Computed values

Within PBEsol on HSE06 geometries, Na on Mg's site next to Na on Mg's site in MgO in Fm-3m (charge -1, spin 1/2, about C2v symmetry, nucleus: Mg with 6 O at 2.09 to 2.11 Å, 3.43 Å from the atom with the most spin, mean of 2 alike) (remark: HSE06, which gave the structure, may spread the hole too far) is found to have an e²qQ/h for ²⁵Mg of 0.47 MHz and a local spin population from Voronoi analysis of -0.001 electrons.
Ga on Al's site next to Mg on Al's site in alpha-Al2O3 in R-3c (charge +1, spin 1, about C1 symmetry, nucleus: Mg with 6 O at 1.94 to 2.34 Å, part of the defect, 2.34 Å from the atom with the most spin) was studied in r2SCAN on HSE06 geometries, where its e²qQ/h for ²⁵Mg equals 10.8 MHz and its local spin population from Voronoi analysis equals 0.004 electrons.
Within DD-PBE0 on HSE06 geometries, the complex formed by substitutional S and substitutional Mg in diamond (carbon) (charge +1, spin 1/2, about C3v symmetry, nucleus: Mg with 9 C at 1.82 to 2.24 Å and 1 S at 2.16 Å, part of the defect, 1.82 Å from the atom with the most spin) is found to have an e²qQ/h for ²⁵Mg of 24.4 MHz and a local spin population from Voronoi analysis of 0.055 electrons.
Within DD-PBE0 on HSE06 geometries, the complex formed by a Zn atom occupying an Al lattice site and a Mg atom occupying an Al lattice site in aluminum nitride (charge 0, spin 1, about Cs symmetry, nucleus: Mg with 4 N at 2.00 to 2.06 Å, part of the defect, 2.06 Å from the atom with the most spin) is found to have an e²qQ/h for ²⁵Mg of 8.31 MHz and a local spin population from Voronoi analysis of 0.006 electrons.
Mg on Ga's site next to Mg on Ga's site in β-Ga2O3 in C2/m (charge 0, spin 1, on the Ga site with 4 O at a mean 1.84 Å and the Ga site with 6 O at a mean 2.00 Å, about C1 symmetry, nucleus: Mg with 6 O at 2.01 to 2.13 Å, part of the defect, 2.08 Å from the atom with the most spin) was studied in r2SCAN on HSE06 geometries, where its e²qQ/h for ²⁵Mg equals -3.98 MHz and its local spin population from Voronoi analysis equals -0.005 electrons.
The complex formed by a W atom occupying a Hf lattice site and a Mg atom occupying a Hf lattice site in monoclinic hafnium oxide in P21/c, monoclinic (charge -2, spin 1, about C1 symmetry, nucleus: Mg with 6 O at 2.03 to 2.25 Å, part of the defect, 3.16 Å from the atom with the most spin) was studied in PBEsol on HSE06 geometries, where its e²qQ/h for ²⁵Mg equals 3.57 MHz and its local spin population from Voronoi analysis equals 0.002 electrons.
Within r2SCAN on HSE06 geometries, the complex formed by a Mg atom occupying a Ga lattice site and a Cd atom occupying a Ga lattice site in gallium phosphide (charge -1, spin 1/2, about Cs symmetry, nucleus: Mg with 4 P at 2.45 to 2.49 Å, part of the defect, 2.49 Å from the atom with the most spin) is found to have an e²qQ/h for ²⁵Mg of 5.02 MHz and a local spin population from Voronoi analysis of 0.025 electrons.
Ag on Zn's site next to Mg on Zn's site in wurtzite ZnO in P63mc (charge 0, spin 1/2, about C1 symmetry, nucleus: Mg with 4 O at 1.92 to 1.96 Å, part of the defect, 3.37 Å from the atom with the most spin) was studied in r2SCAN on HSE06 geometries, where its e²qQ/h for ²⁵Mg equals -2.79 MHz and its local spin population from Voronoi analysis equals -0.001 electrons.
Within r2SCAN on HSE06 geometries, the complex formed by a Mg atom occupying a Si lattice site and a Mg atom occupying a Si lattice site in 4H-silicon carbide (4H polytype, charge 0, spin 2, on the hexagonal site of Si and the quasi-cubic site of Si, about C1 symmetry, nucleus: Mg with 4 C at 2.06 to 2.13 Å, part of the defect, 2.06 Å from the atom with the most spin) (remark: a state with opposed spins is lower; the ground state is unsure) is found to have an e²qQ/h for ²⁵Mg of -5.77 MHz and a local spin population from Voronoi analysis of 0.124 electrons.
The complex formed by a H interstitial and a Mg atom occupying a Ti lattice site in rutile titanium dioxide in P42/mnm, tetragonal (charge 0, spin 1/2, about C1 symmetry, nucleus: Mg with 6 O at 2.02 to 2.09 Å, part of the defect, 2.09 Å from the atom with the most spin) was studied in r2SCAN on HSE06 geometries (remark: this charge is never the stable one), where its e²qQ/h for ²⁵Mg equals 2.47 MHz and its local spin population from Voronoi analysis equals -0.004 electrons.
Within r2SCAN on HSE06 geometries, the complex formed by a Si atom occupying a B lattice site and a Mg atom occupying a B lattice site in cubic boron nitride (charge +1, spin 1/2, about Cs symmetry, nucleus: Mg with 4 N at 1.82 to 1.85 Å, part of the defect, 1.84 Å from the atom with the most spin) is found to have an e²qQ/h for ²⁵Mg of 9.32 MHz and a local spin population from Voronoi analysis of 0.024 electrons.
The complex formed by a Mo atom occupying an In lattice site and a Mg atom occupying an In lattice site in bixbyite indium oxide in Ia-3, cubic (charge +1, spin 1/2, on the In site with 6 O at a mean 2.18 Å and the In site with 6 O at a mean 2.19 Å, about C1 symmetry, nucleus: Mg with 5 O at 2.04 to 2.18 Å, part of the defect, 3.45 Å from the atom with the most spin) was studied in DD-PBE0 on HSE06 geometries, where its e²qQ/h for ²⁵Mg equals 8.24 MHz and its local spin population from Voronoi analysis equals 0.001 electrons.